{"formula": "Al2Co", "sg": "No. 139", "case": "on the lattice of RuAl2", "xc": "HISS", "net moment [μB per atom]": 0.33}